{"compound": "Ga2Te2Se", "space_group": "Cc", "method": "r2SCAN+rVV10", "average volume per atom [Å3/atom]": 29.4}
{"compound": "Cs₂Pr₂ZrSe₆", "space_group": "C2/m", "method": "r2SCAN+rVV10", "remark": "4f levels left out", "energy above the hull (EAH) [meV per atom]": 30, "density [g/cm³]": 4.79}
{"compound": "Mo₂O₄(SO₄)", "space_group": "P2₁", "method": "r2SCAN+U", "mean net atomic charge of Mo from Bader analysis [e]": 2.69, "mean net atomic charge of S from Bader analysis [e]": 4.16, "mean net atomic charge of O from Bader analysis [e]": -1.19}
{"compound": "FrH₂AsO₄", "space_group": "Fdd2", "method": "DFT-r2SCAN", "mean net atomic charge of Fr from Bader analysis [e]": 0.93, "mean net atomic charge of H from Bader analysis [e]": 0.66, "mean net atomic charge of As from Bader analysis [e]": 2.81, "mean net atomic charge of O from Bader analysis [e]": -1.26}